First-principles data

crystal, symmetry, system, method, result
CaBi2ZrO6, R3, under an applied pressure of 6 GPa, DFT-r2SCAN, a-axis lattice constant 5.859 Å; unit-cell parameter c 14.26 Å; mass per unit volume 7.581 g/cm³; mean nearest-neighbor separation 2.150 Å; shortest bond length from Zr to its first coordination sphere 2.039 Å; d_max from Zr to its first coordination shell 2.168 Å
Ag2Cu3Al2, C2/m, -2% [001] uniaxial strain, DFT-r2SCAN, a-axis lattice constant 9.292 Å; cell parameter along the b axis 3.012 Å; unit-cell parameter c 6.996 Å; mass per unit volume 7.833 g/cm³; mean nearest-neighbor separation 2.547 Å; shortest bond length from Al to its first coordination sphere 2.538 Å